Simulation summary

r2SCAN+rVV10 with HSE06 band edges predicts that P-3m1 La2O3(0001) on C2/c ZnSiO3(100) has a barrier height for holes going from La₂O₃ to ZnSiO₃ of 1.18 eV and a barrier height for electrons going from ZnSiO₃ to La₂O₃ of 0.905 eV.